Computed values

ωB97X-D3(BJ) predicts that the gas-phase reaction Hf(CH3O)3Cp + Si(O)(OSiH3)2 → Hf(OSi(OCH3)(OSiH3)2)(CH3O)2Cp (second reactant: a molecular model of a silanone, which is an Si=O; surface modeled: silica) has a Hirshfeld charge of the hafnium atom in the product of 0.75 e and a Hirshfeld (stockholder) charge on the silicon atom at the site of reaction in the product of 0.57 e.

r²SCAN with HSE06 band edges gives the Ti_{Sc} defect in cubic scandia in Ia-3 (Wyckoff site 8a, coordination number 6 with O ligands, mean distance 2.12 Å, optimal growth conditions for this dopant, elemental-referenced chemical potentials -1.58 eV (Ti) and -3.3 eV (Sc)) (remark: not checked against measurements) a formation energy at the VBM for charge state +1 of -3.78 eV, a formation energy at the VBM for charge state 0 of 0.17 eV, a formation energy at the VBM for charge state -1 of 5.38 eV and a defect formation energy E^f for a mid-gap Fermi level of -0.93 eV.

PBEsol on rescaled r²SCAN geometries predicts that a free-standing 0.43 nm diameter [110] nanowire of TaAs (tantalum arsenide) in I4_1md (4-atom Ta2As2 repeat unit, axial transport at 300 K) (remark: not checked against measurements) has a Sharvin conductance at a Fermi-level offset of -0.2 eV of 1.97 G₀, a Sharvin conductance at a Fermi-level offset of -0.1 eV of 1.93 G₀, a Sharvin conductance at a Fermi-level offset of +0.1 eV of 2.00 G₀ and a Sharvin conductance at a Fermi-level offset of +0.2 eV of 2.00 G₀.

DD-PBE0 on HSE06 geometries gives N on O's site next to P on Si's site in alpha-quartz SiO2 in P3221 (charge -1, spin 1/2, about C1 symmetry, nucleus: O with 1 Si at 1.61 Å and 1 P at 1.65 Å, 1.65 Å from the atom with the most spin) (remark: this charge is never the stable one) a Fermi contact hyperfine coupling a_iso of ¹⁷O of -42.4 MHz, an anisotropic ¹⁷O hyperfine coupling constant b (A∥ = a + 2b) of -2.07 MHz, a ¹⁷O quadrupole coupling constant of -7.57 MHz and a site spin magnetisation (Voronoi-cell integration) of 0.016 electrons.